Computed values

β-Si3N4(0001) with 6.0 F and 6.0 NH per nm², after replacing 2.0 N per nm² by 3 F each, 1.50 nm² cell; r2SCAN+rVV10 (remark: a rebuilt layer, which a real surface needn't reach; from a provisional projection); initial mean ICOHP of intact Si–N backbonds, surface Si later bonded to 1 added F: -8.06 eV; mean ICOHP per intact Si–N back bond in the modified surface, surface Si carrying 1 added F: -8.35 eV
initially bare TiN(111), ending in Ti, after replacing 1.1 N per nm² by 3 Cl each, 0.93 nm² cell; r2SCAN+rVV10 (remark: from a provisional projection; its electronic state is in doubt); initial mean ICOHP of intact Ti–N backbonds, surface Ti later bonded to 1 added Cl: -3.16 eV; mean ICOHP per intact Ti–N back bond in the modified surface, surface Ti carrying 1 added Cl: -3.26 eV